## amorphous In-Ga-Zn oxide (In:Ga:Zn = 4:1:1), Zn atom (bonded to 4 O; 3.50 Å from the defect) at an O vacancy holding two H (charge +2; as one H on metal and a hydroxyl; the missing O was bonded to 3 In; nearest metals In at 2.1 Å, In at 2.1 Å, In at 2.2 Å, In at 3.0 Å and In at 3.5 Å)
DFT (r2SCAN) results
remark: such values missed their lab check; a learned potential made the glass; the structure isn't a minimum in HSE06
quadrupole coupling C_Q of ⁶⁷Zn: -23.7 MHz
field-gradient asymmetry η: 0.48